Fe2Ti3Sb(PO4)6 in P1
functional: r²SCAN+U shifted to the HSE06 gap
RI at 589 nm (56° from the c axis): 1.86
index of refraction at 589 nm along a principal axis tilted 54° from b: 1.87
RI at 589 nm (35° from the c axis): 2.12

GdIrCl6 in C2
functional: r²SCAN+rVV10 shifted to the HSE06 gap
index of refraction at 589 nm for light polarized perpendicular to the ab-plane: 1.98
refractive index along the a axis at 589 nm: 2.03
refractive index nb at 589 nm: 2.04

CdBrCl2 in P-1
functional: r²SCAN+rVV10 shifted to the HSE06 gap
index of refraction at 589 nm almost perpendicular to the ab-plane: 1.74
n(589 nm) at 12° from the a axis: 1.77
index of refraction at 589 nm along a principal axis tilted 14° from b: 1.93

NaAc(CN2)2 in I422
functional: r²SCAN shifted to the HSE06 gap
n⊥c (λ = 589 nm): 2.13
n (E ∥ c, λ = 589 nm): 1.80

C2H14F2Fe2N2O10S2 in P-1
functional: r²SCAN+U+rVV10 shifted to the HSE06 gap
RI at 589 nm (7° from the c axis): 1.60
refractive index at 589 nm nearly normal to the bc plane: 1.61
index of refraction at 589 nm along a principal axis tilted 12° from b: 1.62

HfCl4 in P2/c
functional: r²SCAN+rVV10 shifted to the HSE06 gap
n(589 nm) at 35° from the a axis: 1.88
refractive index nb at 589 nm: 1.90
RI at 589 nm (54° from the c axis): 1.96

NbMoBr6Cl4 in P1
functional: r²SCAN+U+rVV10 shifted to the HSE06 gap
n(589 nm) at 28° from the a axis: 2.74
index of refraction at 589 nm along a principal axis tilted 25° from b: 2.84
RI at 589 nm (13° from the c axis): 3.13

RbKHgF6 in P3m1
functional: r²SCAN shifted to the HSE06 gap
n⊥c (λ = 589 nm): 2.05
n (E ∥ c, λ = 589 nm): 1.79

GeS in P4/nmm
functional: r²SCAN+rVV10 shifted to the HSE06 gap
n⊥c (λ = 589 nm): 6.39
n (E ∥ c, λ = 589 nm): 4.55
expt.: GeS (Pnma): refractive index 3.267 (at 589 nm), refractive index 3.5 (single crystal, 298 K, zero-frequency limit, electronic part only)

CaHg(CO3)2 in R-3
functional: r²SCAN shifted to the HSE06 gap
n⊥c (λ = 589 nm): 1.87
n (E ∥ c, λ = 589 nm): 1.65

C6H13Cl2NO in P-1
functional: r²SCAN+rVV10 shifted to the HSE06 gap
index of refraction at 589 nm along a principal axis tilted 5° from b: 1.60
n(589 nm) at 28° from the a axis: 1.62
RI at 589 nm (35° from the c axis): 1.66

Rb2CdBr2Cl2 in I4/mmm
functional: r²SCAN+rVV10 shifted to the HSE06 gap
n⊥c (λ = 589 nm): 1.74
n (E ∥ c, λ = 589 nm): 1.78